Computed values

Compound  Symmetry  System  Theory  Result
ordered Ta0.25Nb0.75W0.5Mo1.5  Immm  at p = 9 GPa  r²SCAN  density of states within about 0.4 eV of the Fermi energy 0.470 states/eV per atom
ordered Ba1.5Ca0.5IrO4  P-3m1  -  r²SCAN  density of states within about 0.4 eV of the Fermi energy 0.223 states/eV per atom; spin polarization near E_F 22.60 %; largest local magnetic moment (spin contribution) 0.498 Bohr magnetons